DFT results

Within GGA-PBEsol, cesium sodium aluminum chloride (Cs2NaAlCl6) (space group #225) is found to have a V/N of 26.5 Å³ per atom.